Calculated properties

thermal ALD of HfSi on Si-terminated HfSi(210) (axes b < c < a) from Hf(N(CH3)2)3Cp, then SiHCl3, then H2 (doses: 10 Pa for 2 s then 100 Pa for 10 s then 100 Pa for 10 s, with 5 s purges) was studied in a mean-field microkinetic model on RPBE//rev-vdW-DF2 (worse than guessing on published processes) (remark: this model missed its lab check; the model has no sink for the precursor's carbon, so any that stays limits growth; some by-products' volatility is assumed; no growth of HfSi; that may be false, as this functional puts deposition too far uphill; not yet steady), where its net Hf growth per cycle (100 °C) equals 0.00 atoms/nm², its net Si growth per cycle (100 °C) equals 0.023 atoms/nm², its net Hf growth per cycle (200 °C) equals 0.00 atoms/nm² and its net Si growth per cycle (200 °C) equals 0.036 atoms/nm².